crystal & functional & remark & result & lab value \\
\hline
ZrTe3(001)/SrTiO3(100) contact & r2SCAN+rVV10 with HSE06 band edges & this method failed a lab check: a barrier's change between two metals on one substrate & electron Schottky barrier 1.57 eV; hole Schottky barrier 1.76 eV & - \\
polar orthorhombic hafnia-structured HfO2(100)/Au(111) interface & r2SCAN+rVV10 with HSE06 band edges & - & electron Schottky barrier 2.28 eV & Au on HfO2: Schottky barrier for electrons = 3.7 eV (ALD film on (100) Si, internal photoemission) \\